| Crystal | Case | Theory | Remark | Result |
|---|---|---|---|---|
| interstitial H in amorphous In-Zn oxide (In:Zn = 5:1) | mean over sites | DD-PBE0 | a learned potential made the glass; not checked against measurements; some of its traps are shallow in r2SCAN, and may ionise in a larger cell | ΔE(hydride → OH beside 2 trapped e⁻, q = -1) -0.53 eV |
| the reaction SiFI2* → SiI2* + F* on Si-terminated CoSi2(111) | - | r²SCAN+rVV10//rev-vdW-DF2 | not checked against measurements | reaction energy for separately adsorbed reactants and products 0.13 eV |
| amorphous phase of In-Ga-Zn-O with 3:1:2 cation stoichiometry | O atom (bonded to 2 In and 1 Zn at 2.01 to 2.14 Å), pristine, quenched model 7 | HSE06 on r²SCAN geometries | such values missed their lab check; a learned potential made the glass; the sign means little, as η is near 1 | C_Q(¹⁷O) 3.36 MHz |
| Pb substituting for Al at the Σ5 (210)[001] symmetric tilt grain boundary in fcc Al | one Pb atom per 0.18 nm² of boundary, pulled along its normal at 0 K with the lateral lattice held, 32-site bicrystal 4.0 Å across at its narrowest with boundaries 15 Å apart, strain counted from the clean bicrystal's length, tension positive | r2SCAN | not fully relaxed | normal stress at 21% strain 2.8 GPa |